Mn₆Fe₄CoGe in Amm2 | DFT-PBEsol | mean distance from Fe to its 8 nearest neighbours: 2.423 Å
MnFe₄Co₆Ge in Imm2 | DFT-r2SCAN | mean distance from Fe to its 8 nearest neighbours: 2.462 Å
VCr3Fe5 in Imm2 | DFT-r2SCAN (remark: doubtful) | mean distance from Fe to its 8 nearest neighbours: 2.495 Å
Ta₁₂FeOsRu₂ in Cm | DFT-r2SCAN | mean distance from Fe to its 8 nearest neighbours: 2.761 Å | mean distance from Os to its 8 nearest neighbours: 2.773 Å